ZnIn2Se4 (zinc indium selenide) (I-4, No. 82)
functional: G0W0 from r2SCAN (with r2SCAN's spin-orbit coupling added)
computed Eg^dir (G0W0+SOC): 2.09 eV
computed G0W0+SOC direct–fundamental gap difference: 0.00 eV

BiMo2NaO8 (I-4, No. 82)
functional: G0W0 from r2SCAN (with r2SCAN's spin-orbit coupling added)
computed Eg^dir (G0W0+SOC): 4.32 eV
computed G0W0+SOC direct–fundamental gap difference: 0.51 eV

Y2O3 (P42/nmc)
functional: G0W0 from r2SCAN (with r2SCAN's spin-orbit coupling added)
computed Eg^dir (G0W0+SOC): 5.12 eV
computed G0W0+SOC direct–fundamental gap difference: 0.00 eV

As4O6 (tetraarsenic hexoxide) (P63/mmc, No. 194)
functional: G0W0 from r2SCAN (with r2SCAN's spin-orbit coupling added)
computed Eg^dir (G0W0+SOC): 6.65 eV
computed G0W0+SOC direct–fundamental gap difference: 0.03 eV

Y2Zr5O12S (P21/m)
functional: G0W0 from r2SCAN (with r2SCAN's spin-orbit coupling added)
computed Eg^dir (G0W0+SOC): 5.21 eV
computed G0W0+SOC direct–fundamental gap difference: 0.04 eV

Ca2Na3NbO6 (Fddd, No. 70)
functional: G0W0 from r2SCAN (with r2SCAN's spin-orbit coupling added)
computed Eg^dir (G0W0+SOC): 6.22 eV
computed G0W0+SOC direct–fundamental gap difference: 0.07 eV

SrSiBH (P3m1)
functional: G0W0 from r2SCAN (with r2SCAN's spin-orbit coupling added)
computed Eg^dir (G0W0+SOC): 1.69 eV
computed G0W0+SOC direct–fundamental gap difference: 0.77 eV

α-selenium dioxide
functional: G0W0 from r2SCAN (with r2SCAN's spin-orbit coupling added)
computed Eg^dir (G0W0+SOC): 6.09 eV
computed G0W0+SOC direct–fundamental gap difference: 0.28 eV

NaSbSe3Sr (P1, No. 1)
functional: G0W0 from r2SCAN (with r2SCAN's spin-orbit coupling added)
computed Eg^dir (G0W0+SOC): 2.66 eV
computed G0W0+SOC direct–fundamental gap difference: 0.05 eV

HLa3O4Se (R-3m, No. 166)
functional: G0W0 from r2SCAN (with r2SCAN's spin-orbit coupling added)
computed Eg^dir (G0W0+SOC): 4.47 eV
computed G0W0+SOC direct–fundamental gap difference: 0.28 eV

AsGa2KS2 (P-4m2, No. 115)
functional: G0W0 from r2SCAN (with r2SCAN's spin-orbit coupling added)
computed Eg^dir (G0W0+SOC): 2.33 eV
computed G0W0+SOC direct–fundamental gap difference: 0.00 eV

Ac4CdP4Te (P3m1, No. 156)
functional: G0W0 from r2SCAN (with r2SCAN's spin-orbit coupling added)
computed Eg^dir (G0W0+SOC): 1.08 eV
computed G0W0+SOC direct–fundamental gap difference: 0.31 eV

Ac2AsP (P63/mmc)
functional: G0W0 from r2SCAN (with r2SCAN's spin-orbit coupling added)
computed Eg^dir (G0W0+SOC): 0.89 eV
computed G0W0+SOC direct–fundamental gap difference: 0.34 eV